At the r2SCAN level, DyPtAs [P6_3/mmc] (remark: 4f moments left out) shows a net magnetization of 0.00 Bohr magnetons per atom.